Computed values

| Compound | Symmetry | System | Functional | Result | measured |
|---|---|---|---|---|---|
| MgMn7O8 | P-42m | pair: Mg Mn | a learned potential, in random cells that it relaxed and DFT didn't | ordering energy by a learned potential, in cells that it relaxed and DFT didn't 1 meV per atom | - |
| MnLa<sub>2</sub>SiN<sub>4</sub> | #82 | - | r²SCAN | energy of formation -1.17 eV per atom | - |
| BiSrCs | #189 | - | HSE | calculated least direct gap 0.15 eV | - |
| CrPdRbF<sub>6</sub> | #216 | - | r2SCAN+U | density 4.33 g/cm³ | - |
| EuPO<sub>3</sub> | #164 | - | r2SCAN+rVV10 | energy of formation -2.79 eV per atom | - |
| InNaK<sub>2</sub>Sb<sub>2</sub> | #72 | - | GGA-PBE | density 3.58 g/cm³; energy above competing phases 13 meV/atom; cohesive energy 2.22 eV/atom | InNaK2Sb2 (phase not stated): density = 3.784 g/cm³ (calculated from X-ray cell) |
| FeSb<sub>2</sub>O<sub>6</sub> | #136 | - | r²SCAN | volume 11.5 Å³ per atom | - |
| Cs2BeSiO4 | C2 | - | r2SCAN+rVV10 | volume 17.8 Å³ per atom | - |
| CdInGaTe4 | I-4 | - | HSE | calculated band gap 1.79 eV | - |
| CaBaSb | #139 | - | r2SCAN+rVV10 | calculated band gap 0.00 eV | - |
| In<sub>2</sub>HgK<sub>2</sub>O<sub>5</sub> | #2 | - | r²SCAN | volume 15.4 Å³ per atom | - |
| CuBaS<sub>2</sub> | #64 | - | r²SCAN | energy of formation -1.28 eV per atom | - |